Calculated properties

formula  symmetry  case  method  result
PTeBr9  Ima2  -  r2SCAN+D4  theoretical Kane energy of the transition across the least direct gap 0.01 eV
rhombohedral CsF$_{6}$Ta  R-3  gap: HSE06, wavelength: 589, thickness: 500  r2SCAN  theoretical Kane energy of the transition across the least direct gap 0.00 eV
2H-MoS$_{2}$  P6$_{3}$/mmc  -  r2SCAN  theoretical Kane energy of the transition across the least direct gap 2.80 eV
orthorhombic InS  -  -  r2SCAN  theoretical Kane energy of the transition across the least direct gap 4.04 eV; theoretical height of the onset of absorption above the band gap 0.72 eV
Ge2Sb2Te5  R-3m  -  r2SCAN+D4  theoretical Kane energy of the transition across the least direct gap 5.88 eV; theoretical height of the onset of absorption above the band gap 0.12 eV
trigonal Sb$_{2}$Sn$_{2}$Te$_{5}$  P-3m1  -  r2SCAN+rVV10  theoretical Kane energy of the transition across the least direct gap 0.57 eV; theoretical height of the onset of absorption above the band gap 0.14 eV
monoclinic Ba$_{8}$S$_{16}$SiTi$_{3}$  Pm  -  r2SCAN  theoretical Kane energy of the transition across the least direct gap 0.02 eV
NaCa3SnSb  Pmn21  gap: G0W0, wavelength: 700, thickness: 500  r2SCAN  theoretical Kane energy of the transition across the least direct gap 1.90 eV
tetragonal BGaHgSe$_{4}$  I-4  gap: G0W0, wavelength: 589, thickness: 500  r2SCAN+rVV10  theoretical Kane energy of the transition across the least direct gap 7.13 eV
tetragonal As$_{2}$Li$_{2}$Si  I-42d  -  r2SCAN+rVV10  theoretical Kane energy of the transition across the least direct gap 0.00 eV
triclinic As$_{8}$O$_{11}$  P1  -  r2SCAN  theoretical Kane energy of the transition across the least direct gap 0.07 eV
triclinic Ga$_{3}$InSe$_{6}$  P1  gap: HSE06, wavelength: 1550, thickness: 500  r2SCAN  theoretical Kane energy of the transition across the least direct gap 2.32 eV
cubic perovskite Cl$_{3}$CsGe  -  -  r2SCAN+rVV10  theoretical Kane energy of the transition across the least direct gap 10.59 eV
rhombohedral F$_{6}$Hg$_{3}$Sn  R-3  -  r2SCAN+rVV10  theoretical Kane energy of the transition across the least direct gap 3.99 eV
Li4BaSn4Te7  P-3m1  gap: HSE06, wavelength: 589, thickness: 30  r2SCAN  theoretical Kane energy of the transition across the least direct gap 0.44 eV
tetragonal Br$_{4}$CuIn  P-42c  -  r2SCAN+rVV10  theoretical Kane energy of the transition across the least direct gap 0.48 eV